Simulation summary

PBEsol predicts that orthorhombic K5AuO2I2 (Pbam, orthorhombic) (at a pressure of 4 GPa) has a CBM effective mass of 0.63 m0.

PBE gives monoclinic SnWO5 (Pm, monoclinic) ((001) biaxial strain, ε = -1%) a CBM effective mass of 0.52 m0.

GLLB-SC gives monoclinic ordered W0.25Mo0.75S1.5Se0.5 (Pm, monoclinic) (+1% strain along the [010] axis, no transverse cell relaxation) a CBM effective mass of 0.67 m0.

PBE gives SrPbZrHfO6 (Pm) (remark: doubtful) a CBM effective mass of 1.14 m0.